First-principles data

crystal, symmetry, system, theory, result, measured
hexagonal Al3Ir, P63/mmc, "(0001) surface, 11.6 Å thick", r²SCAN+rVV10, D(E) averaged from about 0.2 eV below to about 0.2 eV above EF 0.460 states/eV per atom, -
tetragonal I2La2O8Sb3Y, I4mm, -, DFT-PBEsol, enthalpy of formation -2.3 eV atom⁻¹, -
cubic WZn6, Fm-3m, "neutral Zn on the W site, 28-atom cell, Zn-rich growth conditions", PET-OMat-S (machine-learned potential), defect formation enthalpy ΔHf 1.1 eV, -
hexagonal Co4Rh, P-6m2, -, DFT-r2SCAN, D(E) averaged from about 0.4 eV below to about 0.4 eV above EF 0.839 states/eV per atom; spin polarization around the Fermi energy -58.47 %; largest local spin magnetic moment μ_spin 2.096 μ_B, -
trirutile Bi2MgO6, -, "(0 0 1) surface, 14.7 Å thick", DFT-HSE06, computed lowest direct bandgap 1.666 eV, bulk Bi2MgO6 (P42/mnm): optical gap = 1.61 eV (diffuse reflectance)
orthorhombic Cd2Sr, Imma, "(1 1 0) surface, 8.5 Å thick", r²SCAN+D3(BJ)-ATM, E_surf 0.9 J/m², -
trigonal ordered Hf0.5Zr0.5N, P321, -, DFT-r2SCAN, D_calc 9.572 g/cc; mean nearest-neighbour (NN) spacing 2.204 Å; lattice parameter a 5.428 Å; lattice parameter c 6.073 Å; average distance from Zr to its 3 nearest neighbors 2.235 Å; average distance from Hf to its 3 nearest neighbors 2.203 Å, -
BaTiO3, C2/m, "(001) surface, 12.1 Å film", DFT-HSE06, computed VBM–CBM gap 5.1 eV, "bulk BaTiO3 (perovskite): band gap = 3.4 eV (thermal gap (electron-hole ionisation enthalpy), extrapolated to 0 K)"